Simulation summary

Q: What does non-SCC DFTB (tight binding) give for willemite-II Si3N4 (I-43d, #220)?
A: The energy relative to the Fd-3m phase is -708.5 meV atom⁻¹.

Q: What does GLLB-SC give for tetragonal BaSrZr2O6 (P4/mmm, #123) (+1.2% (001) biaxial strain)?
A: The effective mass of electrons is 0.61 m_0.

Q: What does LDA give for BN (P-6m2)?
A: The formation energy per atom is -1.57 eV per atom.
Measurements on BN (hexagonal (graphite-like), P63/mmc) find a formation enthalpy of -254 kJ/mol.

Task: estimate the SevenNet-0 (machine-learned potential) result for IrAu3N (Pm-3m).
Answer: G_Hill 2.53 GPa, Young's modulus (Voigt–Reuss–Hill average) 7.55 GPa, elastic stiffness c11 209.5 GPa, elastic stiffness c12 190.8 GPa, elastic stiffness c44 0.59 GPa and Poisson's ratio νH in the Hill approximation 0.494